Simulation summary

Formula & Space group & System & Method & Remark & Result \\
\hline
SrLa$_{2}$Se$_{4}$ & I$\bar{4}$2d, No. 122 & at 300 kelvin & r2SCAN+rVV10 & - & a-axis κ$_{ph}$ within one 100 nm crystallite 1.4 W/m·K; κ$_{L}$ along b in a single 100 nm grain 1.4 W/m·K; κ$_{L}$ ∥ c (within one 100 nm grain) 1.5 W/m·K \\
CuInMo$_{2}$O$_{8}$ & C2/c, No. 15 & at 300 kelvin & DFT-r2SCAN & - & lattice component of thermal conductivity (κ$_{l}$) 3.3 W/m·K; lattice thermal conductivity κ$_{l}$ in the absence of isotopic disorder 3.3 W/m·K; phonon thermal conductivity κ$_{ph}$ in grains of size 100 nm 2.7 W/m·K; lattice thermal diffusivity α$_{L}$ 1.2 mm²/s; isochoric heat capacity per unit volume 2.75 MJ/(m³ K); anharmonic linewidth/frequency (heat-capacity-weighted, %) 2.7 \\
Pd3Te2 & Cmcm & - & DFT-r2SCAN & - & superconducting transition temperature for μ* = 0.10 3.9 K; superconducting transition temperature for μ* = 0.16 2.1 K \\
LiNb$_{2}$O$_{5}$ & Cmcm, No. 63 & - & DFT-r2SCAN & - & free-carrier plasma frequency 1.9 eV; Fermi-surface rms of the electron group velocity 0.35 ×10⁶ m/s; Fermi-level density of states g(E$_{F}$) summed over spin 0.14 per eV per atom; λ$_{ep}$ 0.24; transport electron-phonon coupling constant 0.29; phonon energy at which the cumulative transport electron-phonon coupling reaches half its total 37 meV \\
Sr$_{2}$AuP & P2$_{1}$/m, No. 11 & - & r2SCAN+rVV10 & - & root-mean-square displacement of Sr along one axis at 298 K 0.103 Å; root-mean-square displacement of Au along one axis at 298 K 0.117 Å; root-mean-square displacement of P along one axis at 298 K 0.106 Å \\
2H-MoTe$_{2}$ & P6$_{3}$/mmc, No. 194 & - & DFT-r2SCAN & - & large-polaron binding energy for holes 3 meV; electron polaron binding energy (Fröhlich model) 2 meV \\
corundum-type In2O3 & R-3c & holes & r2SCAN with spin–orbit coupling & - & thermopower at 300 K for a doping level of 1e+18 cm⁻³ 805 μV/K; thermopower at 300 K for a doping level of 1e+19 cm⁻³ 607 μV/K; thermopower at 300 K for a doping level of 1e+20 cm⁻³ 409 μV/K; thermopower at 300 K for a doping level of 1e+21 cm⁻³ 214 μV/K \\
cubic BAs & F-43m & - & DFT-r2SCAN & - & average phonon frequency of the B atoms 637 1/cm; average phonon frequency of the As atoms 242 1/cm \\
Cu$_{2}$Mg(PO$_{4}$)$_{2}$ & P1, No. 1 & - & DFT-r2SCAN & - & formation energy -2.1 eV atom⁻¹ \\
La2TeO6 & P212121 & - & DFT-r2SCAN & signs depend on the cell's orientation & piezoelectric constant d14 1.4 pC/N; piezoelectric constant d25 6.4 pC/N; piezoelectric constant d36 1.1 pC/N \\
InSiO$_{3}$ & P$\bar{3}$1m, No. 162 & - & DFT-r2SCAN & without LO-TO splitting & highest Γ-point phonon frequency 822 1/cm \\
CoInTeO$_{6}$ & P312, No. 149 & - & r2SCAN and r2SCAN+U & signs depend on the cell's orientation & r22 Pockels coefficient 1.02 pm/V; r41 Pockels coefficient -0.19 pm/V \\